First-principles data

According to DFT-r2SCAN, Mn2Sb2Sr in P-3m1, no. 164 (remark: not the ground state; doubtful: it relaxed to a cell whose proportions differ from the given one's by over 8%) has a volume of 29.1 Å³ per atom.